ScPd₆Ga₂ (No. 12) / r2SCAN / volume 15.3 Å3/atom
Li₄CuOsO₆ (No. 5) / HSE06 / calculated smallest direct gap 1.39 eV
Ca₂AuGe (No. 11) / r2SCAN / interband contribution to ε2 at 3 eV 8.6 / interband contribution to ε2 at 5 eV 5.3
Pb₂NpO₅ (No. 71) / r2SCAN / electron density-of-states effective mass 12 mₑ / NC (300 K) 1.1e+21 per cm³ / energy separation to the next conduction band of the same spin 0.00 eV / mh* (DOS) 24 mₑ / valence band effective density of states Nv at 300 K 2.9e+21 per cm³ / energy separation to the next valence band of the same spin 0.08 eV